Calculated properties

r2SCAN+rVV10//rev-vdW-DF2 gives O2 adsorbed on Al/Rh-terminated RhAl(110) (remark: the same calculation in rev-vdW-DF2 missed its lab check; some starts fell apart, so it may be short-lived) an adsorption energy (negative if bound) of -1.34 eV and a formation energy (against H2O(g) and H2(g)) of 3.62 eV.
r2SCAN+rVV10//rev-vdW-DF2 gives the reaction SiClN(C(CH3)(NCH(CH3)2))(CH(CH3)2)* → iPr-amd* + SiCl* on Ni-terminated δ-Ni2Si(100) (axes b < a < c) (iPr-amd: N,N'-diisopropylacetamidinate) (remark: the same calculation in rev-vdW-DF2 missed its lab check) an activation barrier from the adsorbed reactant of 0.85 eV.
transition-state theory on ωB97M(2)//PBE0-D3(BJ) predicts that the gas-phase reaction Ir(dmap)3 + H2O → Ir(OH)(dmap)2 + Hdmap (dmap: 1-dimethylamino-2-propoxo) (remark: not checked against measurements; the saddle lies below the separated products; the barrier from the reactants' complex may be much higher) has a log10 of the rate per molecule in s⁻¹ under 100 Pa of the co-reactant (200 °C) of 1.2, a log10 of the rate per molecule in s⁻¹ under 100 Pa of the co-reactant (300 °C) of 1.5 and a log10 of the rate per molecule in s⁻¹ under 100 Pa of the co-reactant (400 °C) of 1.6.
DFT-r2SCAN gives grain-boundary Ag in fcc Cu, S11 (332)[1-10] symmetric tilt boundary (substituting on the most compressed Cu site, one solute atom per 1.20 nm²) (remark: this method missed its lab check) a segregation energy from a substitutional site in bulk Cu (negative if bound) of -0.01 eV.
B3LYP-D4/C-PCM gives INT2 for Si–O cleavage by H₃PO₄ in the SiO₂ cluster model Si(OH)₃-OSiH₃ in aqueous solution (3 further explicit waters, etchant at 1 mol/L, associative path; at this point: adduct) a Si-O distance (bond to the leaving group) of 1.909 Å.
PBE0-D3(BJ)//ωB97X-D3(BJ) gives the gas-phase dissociative electron attachment e⁻ + Si(NEtMe)(OMe)2 → Si(NEtMe)(OMe) + OCH3⁻ (remark: not checked against measurements) a thermochemical threshold energy at 0 K of 1.33 eV.
scalar-relativistic ωB97M-V gives the O–Cd pair (neutral atoms, isolated) (lowest electronic state found, relative to the separate atoms) (remark: not checked against measurements) an interaction energy (1.1 Å apart) of 33.54 eV, an interaction energy (1.2 Å apart) of 20.00 eV, an interaction energy (1.3 Å apart) of 11.44 eV, an interaction energy (1.4 Å apart) of 6.074 eV, an interaction energy (1.5 Å apart) of 2.795 eV and an interaction energy (1.6 Å apart) of 0.885 eV.
a mean-field microkinetic model on r2SCAN+rVV10//rev-vdW-DF2 (worse than guessing on published processes) predicts that Rh thermal ALD on Rh(111) with an (EtCp)Rh(cod)–HI–H₂ pulsing sequence (doses: 10 Pa for 2 s then 100 Pa for 10 s then 100 Pa for 10 s, with 5 s purges, cod: 1,5-cyclooctadiene) (remark: this model missed its lab check; the model has no sink for the precursor's carbon, so any that stays limits growth; the slab's lower magnetic state isn't used) has a lowest temperature of the ALD window (scanned from 50 to 400 °C) of 300 °C.
r2SCAN-D4//ωB97X-D3(BJ) gives the gas-phase reaction HfCl4 + Si(OH)(CH3)(OSiH3)2 → Hf(OSi(CH3)(OSiH3)2)Cl3 + HCl (second reactant: a molecular model of a silanol beside a methyl; surface modeled: a low-k organosilicate) (remark: not checked against measurements) a reaction enthalpy at 298 K of -12.7 kJ/mol.
optB88-vdW//r2SCAN+rVV10 gives the reaction Ru(tmm)(CO)3 → Ru(tmm)(CO)2* + CO* (Ru(tmm)(CO)3 = tricarbonyl(trimethylenemethane)ruthenium) at a full inhibitor layer of pivalic acid (bound by tBuCOOH → C5H9O2* + ½ H2; 3.8 per nm²), less one molecule per cell, on clean Ru(0001) (1.57 nm² cell) (remark: not checked against measurements; the inhibitors move aside, over an unknown barrier) a reaction energy (from the separated reactants to the adsorbed products) of -2.11 eV.
rev-vdW-DF2 predicts that the dissociation of adsorbed CH₃CH₂CH₃ into adsorbed CH₃CH₂CH₂ and H on Mo/Si-terminated tetragonal MoSi₂(110) (remark: this method missed its lab check) has an activation barrier from the adsorbed reactant of 1.00 eV and an energy of the transition state relative to the gas-phase reactant of 0.51 eV.
HSE06 on r2SCAN geometries predicts that an O atom (bonded to 2 In, 1 Ga and 1 Zn at 1.95 to 2.34 Å) in amorphous InGaZnO_x (In/Ga/Zn molar ratio 5/1/3) (defect-free, quenched sample 4) (remark: such values missed their lab check; a learned potential made the glass) has a quadrupole coupling C_Q of ¹⁷O of -2.07 MHz.
transition-state theory on optB88-vdW//r2SCAN+rVV10 gives the reaction SiMe2(NMe2)2 → SiC6H18N2(H)* (in which the surface's O-H bond parts, with what it took from the surface in brackets; SiMe2(NMe2)2 = bis(dimethylamino)dimethylsilane) on H/O/TiN(111) with a full O layer on the next-layer N sites and an H:O ratio of 1:3, H sitting on O (0.93 nm² cell, gas at 10 Pa) (remark: r2SCAN+rVV10 missed its lab check on sticking probabilities; no saddle was found; the product can fall back, so it assumes a further step that takes 1 s) a log10 of the net rate per site in s⁻¹, ignoring competing reactions (150 °C) of 0.8, a log10 of the net rate per site in s⁻¹, ignoring competing reactions (250 °C) of -2.2, a log10 of the net rate per site in s⁻¹, ignoring competing reactions (350 °C) of -4.1 and a log10 of the net rate per site in s⁻¹, ignoring competing reactions (450 °C) of -5.6.
ωB97M-V/SMD//B3LYP-D4 gives the reaction of F⁻(aq) with the low-k SiOCH model cluster SiF₃-CH₃ that breaks the Si–C bond (3 further explicit waters, etchant at 1 mol/L, associative path) (remark: this method missed its lab check) a Gibbs energy of the reactant complex relative to the separated reactants (25 °C) of 35.6 kJ/mol, a Gibbs energy of the first transition state relative to the separated reactants (Si-F forms and Si-O forms, 25 °C) of 89.8 kJ/mol, a Gibbs energy of the intermediate relative to the separated reactants (adduct, 25 °C) of 17.9 kJ/mol, a Gibbs energy of the second transition state relative to the separated reactants (Si-C breaks and H transfer, 25 °C) of 122.4 kJ/mol and a Gibbs energy of the product complex relative to the separated reactants (25 °C) of -103.7 kJ/mol.
CCSD(T)//ωB97X-D3(BJ) gives the gas-phase dissociative ionization e⁻ + WHCl3 → WCl3 + H⁺ + 2 e⁻ (remark: not checked against measurements) a thermochemical threshold energy at 0 K of 16.40 eV.
r2SCAN on r2SCAN+rVV10 geometries gives a freestanding Hf₀.₅Zr₀.₅O₂ membrane with (110) faces and 6 cation layers, derived from the tetragonal P42/nmc polymorph (indexed on a 3.6 × 3.6 × 5.2 Å cell, Hf and Zr in alternate planes, with 4 H2O taken up on each face per 26 Å² cell) (remark: not checked against measurements; some molecules are loosely bound and turn easily; sensitive to the arrangement of H) a magnitude of the difference between its faces' vacuum levels of 0.01 eV.
DFT-PBEsol gives the band of the Si-O stretch of OH bonded to Si (mixed with the motion of the slab's own bonds; the lower in wavenumber of 2 such; one mode per cell) at the reacting site before the step O-Hf(C5H5)(NMe2)2* → O-HfH(C5H5)(NMe2)* + MeN=CH2 (earlier: HfCp(NMe2)3 binds at O-H and loses NMe2 as HNMe2) on α-cristobalite SiO₂(101) surface with 4.9 single silanol groups per nm² (1.6 nm² cell) (remark: not checked against measurements) an infrared intensity (per cell, field normal to the surface) of 33 km/mol.
DFT-r2SCAN predicts that interstitial O₂ in low-density a-InGaZnO₄ (4.75 g/cm³) (at a site beside a void where it rests at charge 0 as a triplet O2 molecule, with O bonded to no metal, and O bonded to no metal, Fermi level at the conduction band minimum, against O2 gas) (remark: a learned potential made the glass; not checked against measurements, and a related check on crystals missed; without dispersion; one site in one model) has a formation energy (charge 0) of -0.21 eV, a formation energy (charge -1) of -0.82 eV and a formation energy (charge -2) of -0.89 eV.
optB86b-vdW gives a parallel bilayer of SnSe2 on HfSe2 in AbC CaB stacking (sites lettered from the bottom, anions in capitals, strained to a common lattice) (remark: not checked against measurements) an electrostatic potential step (vacuum above minus below) of 77.8 mV.
CCSD(T)//ωB97X-D3(BJ) predicts that the gas-phase dissociative electron attachment e⁻ + TiCl2(OEt) → TiCl2 + OEt⁻ (remark: not checked against measurements) has a thermochemical threshold energy at 0 K of 3.14 eV.
r2SCAN+rVV10 predicts that Ga-doped wurtzite Al₀.₇₅Sc₀.₂₅N with Ga on 8.33% of cation sites ((0001) film at +3% biaxial strain, one quasi-random Al32Sc12Ga4N48 cell, uniform polarization reversal through the layered hexagonal structure) (remark: this method missed its lab check; real films switch at far lower fields) has an intrinsic coercive field from the path's steepest slope (forward) of 15.3 MV/cm and an intrinsic coercive field from the path's steepest slope (backward) of 14.8 MV/cm.
scalar-relativistic CCSD(T) gives the Y–Cs pair (neutral atoms, isolated) (lowest electronic state found, relative to the separate atoms) (remark: not checked against measurements) an interaction energy (0.35 Å apart) of 8321.8 eV, an interaction energy (0.4 Å apart) of 5707.4 eV, an interaction energy (0.45 Å apart) of 4094.1 eV, an interaction energy (0.5 Å apart) of 3048.1 eV, an interaction energy (0.6 Å apart) of 1770.7 eV and an interaction energy (0.7 Å apart) of 1044.1 eV.
HSE06 (partly with r2SCAN force constants) + T-matrix and Boltzmann transport predicts that substitutional Ta on the B site in c-boron phosphide (neutral, 2 unpaired electrons, 1e20 defects/cm³) (remark: the same calculation in r2SCAN missed its lab check; leaves out scattering by the defect's spin or reorientation; from a small supercell, whose images affect the defect strongly) has a lattice thermal conductivity at 200 K of 143 W/(m K), a lattice thermal conductivity at 400 K of 93.2 W/(m K) and a lattice thermal conductivity at 600 K of 74.2 W/(m K).
DFT-HSE06 gives the Si–N complex (Si_Hf–N_O) in monoclinic hafnium oxide [P2₁/c] (charge +2, spin 1/2, on the O site with 3 Hf at a mean 2.08 Å, about C1 symmetry, nucleus: Si with 4 O at 1.71 to 1.78 Å and 1 N at 1.82 Å, part of the defect, 1.82 Å from the atom with the most spin) (remark: the isotropic part lacks core polarization) a principal ²⁹Si hyperfine value (smallest in size) of 23.8 MHz, a principal ²⁹Si hyperfine value (middle in size) of 25.7 MHz and a principal ²⁹Si hyperfine value (largest in size) of 26.5 MHz.
r2SCAN-D4//ωB97X-D3(BJ) gives the gas-phase dissociation Ta(NtBu)Cl3 → TaCl3 + NtBu (remark: not checked against measurements; a ground state's spin is unsure) a bond dissociation energy at 0 K of 6.14 eV.
PBE0-D3(BJ)/SMD//B3LYP-D4 predicts that OH⁻-induced Si–C bond scission in SiF₃–CH₃ (low-k OSG cluster model) in aqueous solution (4 further explicit waters, etchant at 1 mol/L, an alternative to the lowest path found, associative path) (remark: this method missed its lab check) has a Gibbs energy barrier at 25 °C (largest rise from the reactants or any minimum reached first) of 133.3 kJ/mol.
ωB97M-V/SMD//B3LYP-D4 gives the Si–O bond-breaking step in the wet etching of SiO₂ (modeled by the Si(OH)₂F-OSi(OH)₃ cluster) by aqueous HF with HCl (3 further explicit waters, etchant at 1 mol/L, its parts already together, associative path) (remark: this method missed its lab check) a gas-phase electronic part of the Gibbs energy barrier at 25 °C of -81.6 kJ/mol, a continuum solvation part of the Gibbs energy barrier at 25 °C of 41.1 kJ/mol, a zero-point part of the Gibbs energy barrier at 25 °C of 17.5 kJ/mol, a thermal enthalpy part of the Gibbs energy barrier at 25 °C of -3.5 kJ/mol and an entropic (-TΔS) part of the Gibbs energy barrier at 25 °C of 63.9 kJ/mol.
DFT-HSE06 gives substitutional Nb on the C site in 4H-silicon carbide (on the 2a site with 4 Si neighbours at a mean 1.89 Å) an emission width at 300 K (electron capture at charge +2) of 0.37 eV.
HSE06 on r2SCAN+rVV10 geometries gives an anti-aligned HfSe₂ bilayer in the AbC AcB registry (at -2% biaxial strain, sites lettered from the bottom, anions in capitals) (remark: not checked against measurements) a valence band maximum relative to the vacuum above (at Γ) of -5.790 eV, a share of the valence band maximum on layer 1 from the bottom of 78 %, a share of the valence band maximum on layer 2 from the bottom of 22 %, a conduction band minimum relative to the vacuum above (at M) of -4.882 eV, a share of the conduction band minimum on layer 1 from the bottom of 1 % and a share of the conduction band minimum on layer 2 from the bottom of 99 %.
r2SCAN+rVV10//rev-vdW-DF2 predicts that the decomposition of adsorbed IrH to adsorbed atomic Ir and H on silicon-terminated IrSi(011) (b < a < c axis convention) (remark: this method puts whole depositions too far uphill) has a reaction energy (each species adsorbed separately) of 0.24 eV.
CCSD(T)//ωB97X-D3(BJ) gives the gas-phase dissociative ionization e⁻ + SiMeF3 → SiMeF2⁺ + F + 2 e⁻ (remark: not checked against measurements) a thermochemical threshold energy at 0 K of 14.77 eV.
PBEsol ΔSCF on HSE06 geometries gives a Si atom (bonded to 4 O at 1.62 to 1.64 Å; 5.3 Å into the amorphous SiO2 from the interface) in a stack of orthorhombic-phase (100) HfO₂ on top of a-SiO₂ (remark: atoms' shifts narrowly missed their lab check; one small model of the interface; the frozen core made Si's shifts 12% too large in test molecules) a core-level Si 2p binding-energy shift (relative to the mean line inside the amorphous SiO2) of 0.11 eV, an initial-state part of the Si 2p shift (relative to the mean line inside the amorphous SiO2) of 0.16 eV and a final-state (screening) part of the Si 2p shift (relative to the mean line inside the amorphous SiO2) of -0.05 eV.